DFT results

ScMoO4F in C2/m
functional: r2SCAN shifted to the HSE06 gap
n(0): 1.83
electronic dielectric constant: 3.35
RI at 589 nm: 1.87
optical birefringence (λ → ∞): 0.055
optical anisotropy Δn (589 nm): 0.061
Abbe number Vd: 28